We ran r²SCAN+rVV10 on trigonal LaNiO6I (space group P312) and found that its formation energy from the elements is -1.7 eV atom⁻¹.

We ran DFT-PBEsol on CaAl2S4 (space group I422) and found that its formation energy from the elements is -1.4 eV atom⁻¹.